DFT results

compound  system  method  remark  0 K dissociation energy [eV]
gas-phase dissociation B(OMe)2⁺ → B(OMe)⁺ + OCH3  -  ωB97M-V//ωB97X-D3(BJ)  not checked against measurements  6.62
gas-phase dissociation ZnEt2(SMe2)⁺ → ZnEt2⁺ + Me2S  -  ωB97M-V//ωB97X-D3(BJ)  not checked against measurements  1.25
the gas-phase dissociation BBrI2⁺ (rearranged) → BBrI + I⁺  -  ωB97M-V//ωB97X-D3(BJ)  not checked against measurements  4.36
gas-phase Br-loss channel [NBr₃]⁺ → [NBr₂]⁺ + Br  -  ωB97M-V//ωB97X-D3(BJ)  not checked against measurements  1.71
gas-phase dissociation In(C5Me5)Me⁺ → InMe + C5Me5⁺  -  ωB97M-V//ωB97X-D3(BJ)  not checked against measurements  2.41
gas-phase dissociation TiCpH⁺ → TiH⁺ + Cp  -  ωB97M-V//ωB97X-D3(BJ)  not checked against measurements; unsure, as CCSD(T) disagrees  4.25
gas-phase dissociation nPrSH⁻ (in loosely held pieces) → CH2CH2SH⁻ (as loosely held pieces) + CH3  parent molecule: 1-propanethiol  ωB97M-V//ωB97X-D3(BJ)  not checked against measurements; the ion is at best metastable  1.05
the gas-phase dissociation GaF2(OH)⁻ → GaF2 + OH⁻  -  ωB97M-V//ωB97X-D3(BJ)  not checked against measurements  3.85
SnCl₃(NSi₂H₆)⁺ → SnCl₃⁺ + NSi₂H₆ (gas phase)  -  ωB97M-V//ωB97X-D3(BJ)  not checked against measurements; the ion is at best metastable  2.64
the gas-phase dissociation SiH(OEt)⁺ → Si(OEt) + H⁺  -  ωB97M-V//ωB97X-D3(BJ)  not checked against measurements  8.37
gas-phase dissociation SeH(OEt)⁻ → SeH⁻ + OEt  -  ωB97M-V//ωB97X-D3(BJ)  not checked against measurements; a structure keeps a stray imaginary mode  0.56
gas-phase dissociation TeCl(NMe2)⁻ → TeCl⁻ + NMe2  -  ωB97M-V//ωB97X-D3(BJ)  not checked against measurements  1.13
the gas-phase dissociation GeMe(NH2)⁻ → GeMe⁻ + NH2  -  ωB97M-V//ωB97X-D3(BJ)  not checked against measurements; more diffuse functions might bind the anion more; the ion is at best metastable  2.96
dissociation of rearranged CHFBr₂⁺ into CFBr₂ and H⁺ in the gas phase  -  ωB97M-V//ωB97X-D3(BJ)  not checked against measurements  7.27
gas-phase dissociation MoCp(CO)2(NO)⁺ → MoCp(CO)(NO) + CO⁺  -  ωB97M-V//ωB97X-D3(BJ)  not checked against measurements; the double hybrid and the other functionals disagree  8.86
gas-phase Cl-loss channel [RhFCl]⁺ → [RhF]⁺ + Cl  -  ωB97M-V//ωB97X-D3(BJ)  not checked against measurements; a ground state's spin is unsure  2.00
gas-phase dissociation InBr3(OMe2)⁺ → InBr3⁺ + Me2O  -  ωB97M-V//ωB97X-D3(BJ)  not checked against measurements  1.74
gas-phase dissociation BMe2(StBu)⁺ → BMe2⁺ + StBu  -  ωB97M-V//ωB97X-D3(BJ)  not checked against measurements  1.85
Hf(SH)₃⁺ → Hf(SH)₂⁺ + SH (gas phase)  -  ωB97M-V//ωB97X-D3(BJ)  not checked against measurements  4.04
the gas-phase dissociation MoCl4Br⁻ → MoCl4 + Br⁻  -  ωB97M-V//ωB97X-D3(BJ)  not checked against measurements; far from the other functionals  2.19
gas-phase dissociation Te(NMe2)⁺ → Te⁺ + NMe2  -  ωB97M-V//ωB97X-D3(BJ)  not checked against measurements; spin-contaminated  3.31
gas-phase dissociation Si(NMe2)2(NEtMe)⁺ → Si(NMe2)2⁺ + NEtMe  -  ωB97M-V//ωB97X-D3(BJ)  not checked against measurements  4.68
gas-phase dissociation MoMeF3⁺ → MoMeF2⁺ + F  -  ωB97M-V//ωB97X-D3(BJ)  not checked against measurements  4.74
gas-phase dissociation BH(OEt)⁺ → B(OEt) + H⁺  -  ωB97M-V//ωB97X-D3(BJ)  not checked against measurements  9.67